Sr2Li2CoO2S2 (I4/mmm), +1.5% uniaxial strain along [001], other dimensions held
functional: MACE-MPA-0 (machine-learned potential)
remark: doubtful: it relaxed to a cell whose proportions differ from the given one's by over 8%
energy relative to the unstrained cell: 1.151 meV/atom
uniaxial stress, positive in tension: 1.498 GPa

B1 InN, +6.75% shear strain between [110] and [001]
functional: GFN1-xTB (tight binding)
energy relative to the unstrained cell: 10.31 meV/atom
shear stress: 3.410 GPa

CsPSSe2 (Immm), -0.8% uniaxial strain along [100]
functional: MS1
energy relative to the unstrained cell: 0.192 meV/atom
uniaxial stress, positive in tension: -0.163 GPa

Pb3Sn3S2Se4 (P-3m1), +2.25% uniaxial strain along [1-100]
functional: SG4
energy relative to the unstrained cell: 2.267 meV/atom
uniaxial stress, positive in tension: 1.274 GPa

TiO2(B) (C2/m), +1.5% uniaxial strain along [001]
functional: PET-OMAD-S (machine-learned potential)
energy relative to the unstrained cell: 1.584 meV/atom
uniaxial stress, positive in tension: 2.879 GPa

rocksalt GaTe, +6.75% shear strain between [001] and [110]
functional: DFT-LDA
remark: doubtful
energy relative to the unstrained cell: 7.262 meV/atom

ZnGaAsS (R3m), +2.25% biaxial strain in the (0001) plane
functional: r2SCAN meta-GGA
energy relative to the unstrained cell: 10.32 meV/atom
mean in-plane stress, positive in tension: 3.438 GPa

Pb2Ge2STe3 (R3m), +3.6% biaxial strain in the (0001) plane
functional: DFT-LDA
energy relative to the unstrained cell: 17.18 meV/atom
mean in-plane stress, positive in tension: 2.716 GPa

SnTaNbO6 (Cm), +0.5% biaxial strain in the (001) plane
functional: SevenNet-l3i5 (machine-learned potential)
energy relative to the unstrained cell: 0.426 meV/atom
mean in-plane stress, positive in tension: 0.915 GPa

Cs3Au2I (Immm), -2% uniaxial strain along [001]
functional: DFT (PBEsol)
energy relative to the unstrained cell: 0.444 meV/atom
uniaxial stress, positive in tension: -0.143 GPa

HgHfCl6 (R-3), +1.5% uniaxial strain along [0001]
functional: r²SCAN+D3(BJ)-ATM
energy relative to the unstrained cell: 0.721 meV/atom
uniaxial stress, positive in tension: 0.614 GPa

BaSrSeSO8 (P3m1), -1% biaxial strain in the (10-10) plane
functional: PET-OMAD-S (machine-learned potential)
energy relative to the unstrained cell: -0.303 meV/atom
mean in-plane stress, positive in tension: -0.518 GPa

CdSnSb2 (I-42d), +2.4% biaxial strain in the (100) plane
functional: DFT (PBEsol)
energy relative to the unstrained cell: 5.939 meV/atom
mean in-plane stress, positive in tension: 1.155 GPa

InGa2P2As (I-4m2), +3.6% biaxial strain in the (001) plane, other dimensions held
functional: GFN1-xTB (tight binding)
energy relative to the unstrained cell: 26.54 meV/atom
mean in-plane stress, positive in tension: 4.597 GPa

CsCl-type TiCo, +4.5% shear strain between [001] and [110]
functional: PET-OMat-S (machine-learned potential)
energy relative to the unstrained cell: 5.569 meV/atom
shear stress: 2.969 GPa

Rh2O3(II)-type In2O3, +1.5% biaxial strain in the (010) plane
functional: DFT (PBEsol)
energy relative to the unstrained cell: 4.668 meV/atom
mean in-plane stress, positive in tension: 3.956 GPa

GaAlSb2 (P3m1), +2% uniaxial strain along [0001], other dimensions held
functional: r2SCAN meta-GGA
energy relative to the unstrained cell: 4.153 meV/atom
uniaxial stress, positive in tension: 2.296 GPa

YTeBr (Pmmn), +2% biaxial strain in the (001) plane, other dimensions held
functional: DFT-LDA
energy relative to the unstrained cell: 7.884 meV/atom
mean in-plane stress, positive in tension: 1.857 GPa

K2TlTaSe4 (I-42m), -2.4% biaxial strain in the (001) plane
functional: PET-OMat-S (machine-learned potential)
energy relative to the unstrained cell: 4.472 meV/atom
mean in-plane stress, positive in tension: -0.926 GPa

Mg4ZnO5 (I4/m), +1% biaxial strain in the (100) plane
functional: rigid-ion Morse (force field)
energy relative to the unstrained cell: 1.898 meV/atom
mean in-plane stress, positive in tension: 3.152 GPa

Ga4PAsSb2 (Pmm2), +1.5% uniaxial strain along [010], other dimensions held
functional: r2SCAN meta-GGA
energy relative to the unstrained cell: 2.149 meV/atom
uniaxial stress, positive in tension: 1.815 GPa

HfZrS2Te2 (Cm), +1% biaxial strain in the (100) plane
functional: r²SCAN+D3(BJ)
energy relative to the unstrained cell: 1.787 meV/atom
mean in-plane stress, positive in tension: 1.110 GPa

Mg4STe3 (Cm), -1% biaxial strain in the (001) plane
functional: r2SCAN meta-GGA
energy relative to the unstrained cell: 1.021 meV/atom
mean in-plane stress, positive in tension: -0.537 GPa

beta-Si3N4, +1% biaxial strain in the (0001) plane
functional: r²SCAN+rVV10
energy relative to the unstrained cell: 3.626 meV/atom
mean in-plane stress, positive in tension: 5.853 GPa

AgP2 (P21/c), +2% biaxial strain in the (100) plane, other dimensions held
functional: PET-OMat-S (machine-learned potential)
energy relative to the unstrained cell: 6.765 meV/atom
mean in-plane stress, positive in tension: 2.730 GPa

In4N2PSb (P3m1), -3% biaxial strain in the (0001) plane, other dimensions held
functional: r2SCAN meta-GGA
remark: doubtful
energy relative to the unstrained cell: 21.50 meV/atom

Sc2TeS (R3m), +1% biaxial strain in the (11-20) plane
functional: PET-OMat-S (machine-learned potential)
energy relative to the unstrained cell: 2.328 meV/atom
mean in-plane stress, positive in tension: 1.643 GPa

MgLuAlO4 (Imma), +1% uniaxial strain along [010]
functional: PET-MAD-S 1.6 (machine-learned potential)
energy relative to the unstrained cell: 0.658 meV/atom
uniaxial stress, positive in tension: 1.872 GPa

InGa3P3As (Amm2), -1% uniaxial strain along [001]
functional: MACE-MPA-0+D3(BJ) (machine-learned potential)
energy relative to the unstrained cell: 0.506 meV/atom
uniaxial stress, positive in tension: -0.720 GPa

chalcopyrite CuGaSe2 (I-42d), -1.6% uniaxial strain along [100]
functional: r2SCAN meta-GGA
energy relative to the unstrained cell: 0.961 meV/atom
uniaxial stress, positive in tension: -0.869 GPa

Pb3Sn2Se4Te (R3m), +2.25% shear strain between [0001] and [1-100]
functional: DFT (PBEsol)
energy relative to the unstrained cell: 2.217 meV/atom
shear stress: 1.116 GPa

SrCaS2 (P4/mmm), -1.5% biaxial strain in the (001) plane
functional: r2SCAN meta-GGA
energy relative to the unstrained cell: 5.666 meV/atom
mean in-plane stress, positive in tension: -2.347 GPa